Simulation summary

r2SCAN on r2SCAN+rVV10 geometries predicts that a surface Al atom (bonded to 3 O, and to N of the adsorbate; 0.3 Å above the adsorbate-free surface's top heavy atom) beside intact adsorbed N2H4 on pristine (0001) facet of α-phase Al2O3 (coverage 0.73 per nm²) has an atoms-in-molecules (AIM) charge on Al in the ground state of 2.46 e and a Bader charge on Al in the core-hole state, including the charge of the hole of 2.94 e.
r2SCAN on r2SCAN+rVV10 geometries gives a surface Al atom (bonded to 6 Ni and 4 Al, and to O of the adsorbate; 0.1 Å above the adsorbate-free surface's top heavy atom; one of 2 alike) beside intact adsorbed Cr(CO)6 on clean NiAl(110) surface (coverage 1.08 per nm²) (remark: at best metastable, as a reacted form is lower) an atoms-in-molecules (AIM) charge on Al in the ground state of 1.82 e and a Bader charge on Al in the core-hole state, including the charge of the hole of 0.47 e.
r2SCAN on r2SCAN+rVV10 geometries predicts that a surface Al atom (bonded to 3 N, and to Cl of the adsorbate; 1.7 Å below the adsorbate-free surface's top heavy atom) beside reacted HCl (split into Cl (on Al) and H (on F)) on AlN(0001) with a 3:4 ratio of adsorbed F to top-layer Al (coverage 1.00 per nm²) (remark: the slab has an unscreened polarization field; other products may be lower) has an atoms-in-molecules (AIM) charge on Al in the ground state of 2.40 e and a Bader charge on Al in the core-hole state, including the charge of the hole of 2.64 e.
r2SCAN on r2SCAN+rVV10 geometries gives a surface Al atom (bonded to 6 Ru and 3 Al, and to 2 C of the adsorbate; 0.1 Å below the adsorbate-free surface's top heavy atom) beside intact adsorbed (benzene)(1,3-cyclohexadiene)ruthenium on clean RuAl(110) surface (coverage 1.00 per nm²) (remark: partly dissociated, with a bond stretched by over 18%; at best metastable, as a reacted form is lower) an atoms-in-molecules (AIM) charge on Al in the ground state of 1.97 e and a Bader charge on Al in the core-hole state, including the charge of the hole of 0.66 e.